ordered Ga0.6Al0.4P0.2As0.8 [R3m] by PET-OMat-S+D3(BJ) (machine-learned potential) -> lowest zone-center optical phonon frequency (negative if imaginary) 43.74 cm-1